Calculated properties

single interstitial Ru atom in a-As2Se3, charge state q = +4, electron chemical potential at midgap, average over the cells' most stable sites
functional: r2SCAN+rVV10 on r2SCAN geometries
remark: not checked against measurements; a learned potential made the glass; the guest binds to a flaw of the glass in some cells
solution energy (against bulk Ru): 2.72 eV
solution energy (against a free Ru atom): -3.95 eV

freestanding ZrO2 membrane with (210) faces and 8 cation layers, derived from the antipolar orthorhombic Pbca polymorph, indexing cell 10.1 Å × 5.3 Å × 5.1 Å, H2O uptake of 3 per 74 Å² per side
functional: r2SCAN+rVV10
remark: not checked against measurements
effective coordination number in cation layer 1 (counted from the surface, mean of both faces): 5.9
effective coordination number in cation layer 2 (counted from the surface, mean of both faces): 6.8
effective coordination number in cation layer 3 (counted from the surface, mean of both faces): 6.8
effective coordination number in cation layer 4 (counted from the surface, mean of both faces): 6.8

amorphous ternary oxide containing indium and gallium in a mole ratio of 2 to 1, O atom (bonded to 2 In and 1 Ga; 3.47 Å from the defect) at interstitial H (charge -1; as a hydroxyl; nearest metals In at 2.1 Å, In at 2.4 Å, In at 2.4 Å, In at 2.7 Å and In at 2.8 Å)
functional: r²SCAN
remark: such values missed their lab check; a learned potential made the glass; the structure isn't a minimum in HSE06; it may ionize in a larger cell; metals trap two of the electrons, and in HSE06 such forms are almost never as stable as charge +1
quadrupole coupling C_Q of ¹⁷O: 4.81 MHz
field-gradient asymmetry η: 0.27

Ta(110) (clean), band of the bend of CH bonded to two C and two Ta (mixed with the skeletal bend at CH bonded to two C and two Ta; the 9th highest in wavenumber of 9 such; one mode per cell) at the reacting site after the step RuCp2 → Ru(C5H5)* + C5H5*, 1.2 nm² supercell
functional: PBEsol
remark: such values missed their lab check in r2SCAN+rVV10; the product may have lower forms
harmonic wavenumber: 692 cm-1

In2O3 (amorphous), O atom (bonded to 4 In; 2.59 Å from the defect) at interstitial H (charge -1; as H on metal; nearest metals In at 1.9 Å, In at 2.0 Å, In at 2.9 Å, In at 3.3 Å and In at 3.4 Å)
functional: HSE06 on r2SCAN geometries
remark: such values missed their lab check; a learned potential made the glass; the structure isn't a minimum in HSE06; usually not the lowest form at this charge
quadrupole coupling C_Q of ¹⁷O: 2.76 MHz

single Ni adatom at a close-packed step on the Cu(100) surface
functional: PBEsol
remark: the same calculation in r2SCAN+rVV10 missed its lab check on metal adatoms
adsorption energy at the step's foot, from the free atom (negative if bound): -4.596 eV

pre-reaction complex of the gas-phase protolysis PtF6 + HBr → PtBrF5 + HF, triplet state
functional: ωB97X-D3(BJ)
Pt-F distance (bond that the reaction breaks): 2.01 Å
Pt-F Mayer bond order (bond that the reaction breaks): 0.43
H-Br distance (bond that the reaction breaks): 1.43 Å
H-Br Mayer bond order (bond that the reaction breaks): 0.95
Pt-Br distance (bond that the reaction forms): 3.45 Å
Pt-Br Mayer bond order (bond that the reaction forms): 0.02

beta-Ga2O3 (C2/m), C on O's site next to interstitial Li, charge -1, on the O site with 4 Ga at 1.87 to 2.07 Å, atom: Ga with 5 O at 1.92 to 2.20 Å, 1 C at 1.97 Å and 1 Li at 2.25 Å, 2.0 Å from the defect
functional: r2SCAN ΔSCF
remark: such values missed their lab check, which had only other elements
core-level Ga 2p binding-energy shift (relative to the same site in the perfect crystal): -0.91 eV
core-level Ga 2p binding-energy shift (relative to the mean over Ga's sites in the perfect crystal): -0.96 eV
initial-state part of the Ga 2p shift (relative to the same site in the perfect crystal): -0.57 eV
final-state (screening) part of the Ga 2p shift (relative to the same site in the perfect crystal): -0.34 eV